Computed values

formula	case	theory	remark	result
MoOCl4* dissociation to MoCl4* + O* on Zn/Mo(110) with 14.3 Zn atoms/nm²	A = 1.12 nm²	harmonic transition-state theory on r2SCAN+rVV10//rev-vdW-DF2	the same calculation in rev-vdW-DF2 missed its lab check on clean surfaces' barriers; only an estimate, as no saddle converged; may be too fast, as any rise to the separated fragments isn't counted	log10 of the forward rate constant in s⁻¹ (200 °C) -0.3; log10 of the forward rate constant in s⁻¹ (300 °C) 2.0; log10 of the forward rate constant in s⁻¹ (400 °C) 3.6; log10 of the reaction probability per collision from the gas (300 °C) 0.0
H atom trapped in an O vacancy in amorphous In-Ga-Sn-Zn oxide (In:Ga:Sn:Zn = 2:1:1:2)	-	DD-PBE0	a learned potential made the glass; not checked against measurements; in r2SCAN it would probably ionise first at some sites	standard deviation over sites of the lowest single-hop barrier (charge +1, from H on metal to a hydroxyl) 0.31 eV